Calculated properties

A complex of substitutional Ca on the Al site and substitutional Li on the Al site in wurtzite AlN (P6₃mc) (charge -2, spin 1/2, about Cs symmetry, nucleus: N with 4 Al at 1.86 to 1.92 Å, 2.81 Å from the atom with the most spin, mean of 2 alike) was studied in PBEsol on HSE06 geometries, where its ¹⁴N isotropic hyperfine coupling constant equals 1.75 MHz, its axial part b of the ¹⁴N hyperfine interaction (A∥ = a_iso + 2b) equals 2.02 MHz, its ¹⁴N nuclear quadrupole coupling constant equals -0.31 MHz and its Voronoi spin population of the atom equals 0.035 electrons.